gas-phase reaction ScCp3 → ScCp2 + Cp
functional: a collision-limit estimate on PBE0-D3(BJ)
remark: not checked against measurements
maximum possible log10 k∞ at 200 °C, k∞ in s⁻¹: -10.2
maximum possible log10 k∞ at 300 °C, k∞ in s⁻¹: -4.7
maximum possible log10 k∞ at 400 °C, k∞ in s⁻¹: -0.9

interstitial La atom in hydrogenated amorphous silicon containing 10 at.% hydrogen, charge state q = +3, lowest-energy site per supercell, averaged over supercells
functional: DFT-r2SCAN
remark: a learned potential made the glass
total magnetic moment: 0 μ_B

gaseous Rh(NCMe), name: (acetonitrile)rhodium
functional: ωB97M-V//ωB97X-D3(BJ)
remark: not checked against measurements
IP_ad (cation rearranges during geometry optimization): 6.05 eV

the gas-phase reaction Ru(C2H5)Cp(CO) + C6H5OH → RuH(OC6H5)(C2H5)Cp(CO), second reactant: a molecular model of a phenolic hydroxyl; surface modeled: an oxidised carbon mask, or a resist
functional: r2SCAN-D4//ωB97X-D3(BJ)
remark: not checked against measurements
enthalpy of the singlet transition state relative to the separated reactants at 298 K: 55.1 kJ/mol

C (space group Fd-3m), F on C's site, net spin 2 μB at charge -1 and 1 μB at charge -2
functional: DD-r2SCAN
remark: such values missed their lab check
emission linewidth at 0 K for hole capture by the -2 charge state: 0.18 eV

beta-Ga2O3, Se substituting for O (SeO), ground-state configuration in each charge state
functional: DFT-HSE06
remark: not checked against measurements
(2+/0) CTL above the VBM: 1.70 eV
dε(+2/0)/dP, referenced to the VBM: 5 meV/GPa
pressure coefficient of EC − ε(+2/0): 41 meV/GPa

bare CoSi2(111), ending in a Si-Co-Si trilayer, C atom (in C8H24N4Ta; bonded to 3 H and N; one of 8 alike) of reacted Ta(NMe2)5 (split into C8H24N4Ta (on Co and Si) and C2H6N (on Si)), coverage 0.91 per nm²
functional: r2SCAN+rVV10
remark: other products may be lower
smallest bonded C–H distance: 1.09 Å
longest C–H bond: 1.10 Å
carbon–nitrogen bond length: 1.47 Å
perpendicular height above the outermost heavy atom of the adsorbate-free substrate: 2.5 Å

low-density amorphous InGaZnO4 (4.75 g/cm³), O atom (bonded to 1 Ga and 2 Zn; 2.66 Å from the defect) at interstitial H (charge -1; as a hydroxyl; nearest metals Zn at 2.6 Å, In at 2.7 Å, Ga at 2.7 Å, Zn at 2.8 Å and Ga at 2.9 Å)
functional: DFT-r2SCAN
remark: such values missed their lab check; a learned potential made the glass; metals trap two of the electrons, and in HSE06 such forms are almost never as stable as charge +1; includes a lasting rearrangement of the glass; the sign means little, as η is near 1
¹⁷O quadrupole coupling C_Q (eQV_zz/h): -3.98 MHz
ηQ: 0.96

AlMe3 adsorbed on GaN(0001), with OH on three in four of the top Ga atoms and H2O on the rest, coverage 0.95 × 10¹⁴ cm⁻², molecular state
functional: HSE06-D3//r2SCAN+rVV10
remark: not checked against measurements; the slab has an unscreened polarization field; the surface is metastable, as it has a lower form; at best metastable, as a reacted form is lower in r2SCAN+rVV10
adsorption energy referenced to half a gas-phase Al2Me6 dimer: -0.84 eV

β-Si3N4(10-10) with 1.5 × 10¹⁴ Cl atoms/cm² adsorbed on the previously clean surface, 1.32 nm^2 surface supercell
functional: r2SCAN+rVV10
remark: a rebuilt layer, which a real surface needn't reach; from a provisional projection
initial-state average ICOHP of the back bonds to N left unbroken, for surface Si that gains 1 added Cl neighbours: -9.27 eV
post-modification mean ICOHP of surviving back bonds to N at surface Si bonded to 1 added Cl: -8.06 eV

single Pb adatom on a free-standing pristine 1H-WS2 monolayer
functional: r2SCAN+rVV10
remark: this method missed its lab check
maximum binding energy over all sites, relative to the free atom (positive = bound): 0.95 eV
energy at the top of the pass-through barrier, relative to the atom far from the sheet: 7.35 eV
most favorable site energy measured from bulk lead: 2.15 eV
transition-state energy for passing through the sheet, relative to bulk Pb: 10.45 eV

clean (10-10) facet of wurtzite-structure ZnO, reaction ZnCl2(CO)2* + 2 H* (on O) → Zn vacancy holding 2 H + ZnCl2(CO)2(g) at a top Zn atom (originally bonded to 3 O), 1.34 nm^2 surface supercell
functional: ωB97M-V//r2SCAN+rVV10
remark: not checked against measurements; a state may be metastable
desorption energy of the volatile etch product: 3.09 eV

FeB-type HfSi, a > c > b
functional: r2SCAN + Boltzmann transport with electron-phonon scattering
remark: this method missed its lab check on Hall coefficients for a constant mean free path
ordinary RH at 295 K (H ∥ a, low-field limit, negative if electron-like): -15.7 ×10⁻¹⁰ m³/C
initial slope dρ_H/dB of the ordinary Hall resistivity for B ∥ b at 295 K (negative if electron-like): -28.2 ×10⁻¹⁰ m³/C
ordinary Hall coefficient R0 in the low-field limit (T = 295 K, H ∥ c, negative for electrons): -7.16 ×10⁻¹⁰ m³/C
directionally averaged low-field Hall coefficient R0 at T = 295 K: -17.0 ×10⁻¹⁰ m³/C
phonon-limited Hall mobility at 295 K from direction-averaged transport coefficients: 96 cm² V⁻¹ s⁻¹

a-Al2O3 functionalized with OH at 7.2 groups/nm², Al atom (bonded to 3 N, and to O of the surface) of intact adsorbed Al(NMe2)3, adsorbate coverage of 0.90 per nm²
functional: PBEsol ΔSCF on r2SCAN+rVV10 geometries
remark: not checked against measurements; one small patch, and a learned potential made the glass; the surface is metastable, as it has a lower form; at best metastable, as a reacted form is lower; a bond of the surface opens
core-level Al 2p3/2 binding-energy shift (relative to Al bonded to 3 N in gaseous Al(NMe2)3): 0.10 eV

monoclinic ZrO2 (space group P21/c), Al substituting for Zr (AlZr), charge 0, spin 1/2, about C1 symmetry, nucleus: O with 3 Zr at 2.05 to 2.20 Å, 2.77 Å from the atom with the most spin
functional: DFT-HSE06
remark: a lower, rearranged state exists
isotropic hyperfine interaction with the oxygen-17 nucleus: -8.26 MHz
anisotropic ¹⁷O hyperfine coupling constant b (A∥ = a + 2b): -6.63 MHz
site spin magnetisation (Voronoi-cell integration): 0.036 electrons
net s-electron spin within the atom's projector augmented-wave sphere: 0.001 electrons
integrated p spin density inside the atomic PAW sphere: 0.034 electrons

RP-type layered perovskite Ba3Zr2O7, (001) film at +2% biaxial strain, space group Cmcm, the ideal Ruddlesden-Popper cell's axes a ≤ b
functional: DFT (LDA)
remark: the same calculation in r2SCAN+rVV10 missed its lab check; its symmetry isn't settled; r2SCAN+rVV10 missed a lab check of how strain shifts anatase's soft mode
frequency of the a-polarised soft phonon: 52 cm-1
soft-mode frequency along the b axis: 52 cm-1
frequency of the soft mode polarized along c: 126 cm-1
fraction of the a-axis ionic permittivity due to the soft mode: 0.71
ratio of the soft-mode dielectric strength to the ionic permittivity along b: 0.71
Δε_soft/ε_ion along c: 0.14

single Si antisite atom on the Ir sublattice, 0.8 Å beneath the Si-terminated (011) surface of IrSi, indices refer to a cell with b < a < c
functional: rev-vdW-DF2
remark: this method missed its lab check on pure metals; metastable, as the impurity lies lower away from the site; reference state: a whole plane shifted sideways, so it may depend on the slab's size
E_segr from a like site at 3.5 Å depth to this site (negative if exothermic): -0.46 eV

reaction B(OH)3(g) + e⁻ → B(OH)2⁺(g) + OH⁻(g) + e⁻
functional: r2SCAN-D4//ωB97X-D3(BJ)
remark: not checked against measurements
reaction threshold energy from thermochemistry at 0 K: 11.33 eV

amorphous phase of In-Ga-Zn-O with 4:2:3 cation stoichiometry, In atom (bonded to 5 O; 3.97 Å from the defect) at an O vacancy holding one H (charge -1; as H on metal; the missing O was bonded to 3 In; nearest metals In at 1.7 Å, In at 2.1 Å, In at 2.3 Å, Ga at 3.0 Å and Zn at 3.1 Å)
functional: HSE06 on r2SCAN geometries
remark: such values missed their lab check, which had only other elements; a learned potential made the glass; it may ionize in a larger cell; metals trap two of the electrons, and in HSE06 such forms are almost never as stable as charge +1
C_Q (e²qQ/h) of ¹¹⁵In: -277 MHz

Ge(GeH3) + H⁺ + 2e⁻ channel in the electron ionization of gas-phase GeH(GeH3)
functional: CCSD(T)//ωB97X-D3(BJ)
remark: not checked against measurements
reaction threshold energy from thermochemistry at 0 K: 16.50 eV

MoO2Cl2 on the TiN(111) surface passivated by a complete layer of NH where the next N layer would be, coverage 1.08 × 10¹⁴ cm⁻², molecular state
functional: r2SCAN+rVV10
remark: an idealized termination
N-H(surf)···O hydrogen bond length (shortest, H···O): 2.11 Å
largest change in d(Mo–Cl) from the free to the adsorbed molecule: 0.067 Å
largest change in d(Mo–O) from the free to the adsorbed molecule: 0.040 Å

bare (111)-oriented rhodium surface, O atom (in O2; bonded to O, and to Rh of the surface) of reacted O3 (split into O (on Rh) and O2 (on Rh)), adsorbate coverage of 1.01 per nm²
functional: r2SCAN ΔSCF on r2SCAN+rVV10 geometries
remark: other products may be lower
O 1s XPS peak position on a Fermi-referenced binding-energy scale calibrated with one measured line: 530.50 eV

SiCH3 adsorbed on Ni(111)
functional: RPBE//rev-vdW-DF2
remark: the same calculation in rev-vdW-DF2 missed its lab check
formation energy E_f with respect to gaseous CH4, SiH4 and H2: -0.57 eV

Cu2O(100) with 5.6 bridging OH/nm² (model of native copper oxide), reaction aniline → NHPh* + H* (by N-H scission), 1.43 nm² supercell, gas pressure 10 Pa
functional: transition-state theory on optB88-vdW//r2SCAN+rVV10
remark: r2SCAN+rVV10 missed its lab check on sticking probabilities; the product can fall back, so it assumes a further step that takes 1 s; with estimated vibrations
log10 of the site-normalized net reaction rate in s⁻¹ at 150 °C, with competing channels neglected: -3.6
log10 of the site-normalized net reaction rate in s⁻¹ at 250 °C, with competing channels neglected: -5.6
log10 of the site-normalized net reaction rate in s⁻¹ at 350 °C, with competing channels neglected: -7.0
log10 of the site-normalized net reaction rate in s⁻¹ at 450 °C, with competing channels neglected: -7.9